Computed values

r2SCAN predicts that the Cu interstitial (Cu$_{i}$) in a-WO (atomic ratio W:O = 25:75) (averaged over sites, Fermi level at the valence band maximum, referenced to fcc Cu) (remark: the same calculation in HSE06 failed its lab check; a learned potential made the glass) has a formation energy (charge +3) of -4.19 eV.
r²SCAN+rVV10 gives intermetallic Sr$_{3}$RhBi in C2/m, No. 12 a mean Bader basin volume (Sr) of 26.2 Å³, a mean Bader basin volume (Rh) of 38.8 Å³ and a mean Bader basin volume (Bi) of 60.1 Å³.